Calculated properties

Within r²SCAN+rVV10, the reaction Ru(EtCp)(NC4H4) → Ru(EtCp)* + NC4H4* (Ru(EtCp)(NC4H4) = (ethylcyclopentadienyl)(pyrrolyl)ruthenium) on uncovered cubic TaN(100) in a distorted form (simulation cell cross-section 1.54 nm²) (remark: a structure isn't fully relaxed; the ideal slab's distortion is peculiar to this cell) is found to have a Ru–N separation at the saddle point for the bond that breaks of 2.72 Å, a smallest of the 4 scissile ruthenium–carbon bond distances at the transition state of 3.50 Å, a longest of the 4 scissile Ru–C bond lengths in the TS geometry of 4.74 Å, a lower bound on the imaginary frequency of the transition state of 77 cm⁻¹ and a zero-point vibrational energy (ZPVE) correction to the transition-state energy vs separated reactants of -0.01 eV.